DFT results

crystal & space group & theory & result & measured \\
\hline
cubic Cs2KSmCl6 & Fm-3m, No. 225 & r2SCAN+rVV10 & ⟨V_Bader⟩(Cs) 43.3 Å3; ⟨V_Bader⟩(K) 18.7 Å3; ⟨V_Bader⟩(Sm) 16.7 Å3; ⟨V_Bader⟩(Cl) 37.4 Å3 & - \\
tetragonal MgTe & P4/m, No. 83 & r2SCAN+rVV10 & hull distance 120 meV atom⁻¹; atomization energy per atom 3.07 eV per atom; ρ_calc 2.94 g cm⁻³; formation energy per atom including spin-orbit coupling -0.900 eV per atom & MgTe (phase not stated): cohesive energy = 132 kcal/mol (four-coordinate structure), density = 3.86 g/cm³, formation enthalpy = -50 kcal/mol, or -1.08 eV/atom (298 K) \\